[DFT-LDA] Mg-substituted wurtzite ZnS (33.3% cation-site substitution), stress-free, one quasi-random Zn32Mg16S48 cell (remark: not checked against measurements): c-axis longitudinal acoustic velocity with piezoelectric stiffening = 6.12 km s⁻¹
[HSE06 hybrid DFT] wz-GaN:Ca,Ge with 12.5% Ca and 12.5% Ge as percentages of all cation sites, stress-free, one quasi-random Ga36Ca6Ge6N48 cell (remark: not checked against measurements): c-axis longitudinal acoustic velocity with piezoelectric stiffening = 7.56 km s⁻¹
[DFT (PBEsol)] wz-GaN:Ca,Zr with 16.7% Ca and 16.7% Zr as percentages of all cation sites, (0001) film at 0% biaxial strain, one quasi-random Ga32Ca8Zr8N48 cell (remark: not checked against measurements): c-axis longitudinal acoustic velocity with piezoelectric stiffening = 6.45 km s⁻¹
[r2SCAN meta-GGA] wz-GaN:Zn,Zr with 8.33% Zn and 8.33% Zr as percentages of all cation sites, (0001) film at +2% biaxial strain, one quasi-random Ga40Zn4Zr4N48 cell (remark: not checked against measurements): c-axis longitudinal acoustic velocity with piezoelectric stiffening = 7.31 km s⁻¹